Computed values

formula; space group; system; theory; remark; result
Al atom adsorbed on the mixed Al–Ni termination of CsCl-type NiAl(211); -; without surface reconstruction; DFT (r2SCAN); not checked against measurements; "Vineyard attempt frequency (along [01-1]) 17 THz; magnitude of the saddle's imaginary frequency (along [01-1]) 1.3 THz"
α-Al2O3; R-3c, no. 167; Rh atom occupying an Al lattice site (Rh(Al)), overall spin moment 1 μB when the defect charge is -3, 0 μB when it is -4; DFT (r2SCAN); "one charge is never the lowest (negative U); an unsure charge correction; such values missed their lab check"; "relaxation energy (charge -3, from the geometry of charge -4) 1.64 eV; Huang Rhys factor (charge -3, from the geometry of charge -4) 52; effective phonon energy (charge -3, along the -3/-4 configuration coordinate) 26 meV; relaxation energy (charge -4, from the geometry of charge -3) 1.68 eV; Huang Rhys factor (charge -4, from the geometry of charge -3) 45; effective phonon energy (charge -4, along the -3/-4 configuration coordinate) 31 meV"